freestanding (211)-oriented antipolar Pbca ZrO₂ thin film with a thickness of 5 cation layers, indexed on a 10.1 × 5.3 × 5.1 Å cell, bare by r2SCAN+rVV10 (remark: not checked against measurements) => surface stress along the 7.32 Å cell edge (tensile positive) 3.61 N/m, diagonal component of the surface stress tensor perpendicular to the 7.32 Å lattice vector (tension taken as positive) 3.62 N/m, absolute shear surface stress along the 7.32 Å lattice vector 0.12 N/m